the gas-phase dissociation Ir(PF3)4 → Ir(PF3)3 + PF3 by PBE0-D3(BJ)//ωB97X-D3(BJ) (remark: not checked against measurements) → bond dissociation energy (BDE) at 0 K 1.88 eV
gas-phase dissociation SnMe2(OMe) → SnMe2 + OCH3 by ωB97M-V//ωB97X-D3(BJ) (remark: not checked against measurements) → bond dissociation energy (BDE) at 0 K 2.20 eV
gas-phase dissociation AsCl2(OEt) → AsCl2 + OEt by CCSD(T)//ωB97X-D3(BJ) (remark: not checked against measurements; a structure keeps a stray imaginary mode) → bond dissociation energy (BDE) at 0 K 3.29 eV
the gas-phase dissociation GaF3 → GaF2 + F by ωB97M-V//ωB97X-D3(BJ) (remark: not checked against measurements) → bond dissociation energy (BDE) at 0 K 5.07 eV
POF → PF + O (gas phase) by CCSD(T)//ωB97X-D3(BJ) (remark: not checked against measurements) → bond dissociation energy (BDE) at 0 K 7.01 eV
gas-phase dissociation YH(vinyl)2 → Y(vinyl)2 + H by CCSD(T)//ωB97X-D3(BJ) (remark: not checked against measurements) → bond dissociation energy (BDE) at 0 K 3.11 eV
gas-phase dissociation SnCl2(NEtMe) → SnCl2 + NEtMe by r2SCAN-D4//ωB97X-D3(BJ) (remark: not checked against measurements) → bond dissociation energy (BDE) at 0 K 1.08 eV
the gas-phase dissociation B(NH2)3 → B(NH2)2 + NH2 by PBE0-D3(BJ)//ωB97X-D3(BJ) (remark: not checked against measurements) → bond dissociation energy (BDE) at 0 K 5.19 eV